{"formula": "aqueous-phase [Ni(C₂H₄NO₂)(H₂O)₄]+", "case": "octahedral, triplet, ligand bound by 1 amine N and 1 carboxyl O; ligand, in any protonation state: glycinate", "xc": "B3LYP-D4/C-PCM with 12 explicit outer waters", "d_av(Ni–O_carboxyl) [Å]": 2.046, "mean Ni–N_amine distance [Å]": 2.086, "mean Ni–O(water) bond distance [Å]": 2.125, "number of solute–H···OH₂ hydrogen bonds to the outer waters": 8, "number of H-bonds accepted by the solute from the outer waters": 6}
{"formula": "aqueous-phase [Ni(C₂HO₄)(H₂O)₅]+", "case": "octahedral, triplet, ligand bound by 1 carboxyl O, protonated at carboxyl O; ligand, in any protonation state: oxalate", "xc": "B3LYP-D4/C-PCM with 12 explicit outer waters", "d_av(Ni–O_carboxyl) [Å]": 2.052, "mean Ni–O(water) bond distance [Å]": 2.106, "number of solute–H···OH₂ hydrogen bonds to the outer waters": 9, "number of H-bonds accepted by the solute from the outer waters": 6}